Calculated properties

Calculations on Sc2CuGa3 (space group No. 156) with DFT-r2SCAN yield a near-Fermi-level density of states (DOS, window half-width ≈ 0.2 eV) of 0.196 states/eV per atom.
Calculations on ordered Ba0.8Ca0.2Te (space group No. 139) (+1.6% (110) biaxial strain) with PBE0 (remark: without LO-TO splitting) yield a maximum zone-center phonon frequency (no LO-TO splitting) of 155 cm-1.